Calculated properties

Task: estimate the DFT-PBEsol result for a neutral Pd vacancy (11-fold site) in MnPd5As [P4/mmm] (28-atom cell).
Answer: DOS near EF (about ±0.4 eV) 0.359 states/eV per atom, near-EF spin polarization 31.53 %, net spin magnetisation per cell 17.72 μB and max. atomic spin moment ms 4.049 μB

Q: What does DFT-HSE06 give for Rh at the Si position (Rh_Si) (6-fold site) in Pt₂Si₃ [P6₃/mmc] (4.17% Rh-doped)?
A: The DOS near EF (about ±0.4 eV) is 0.237 states/eV per atom.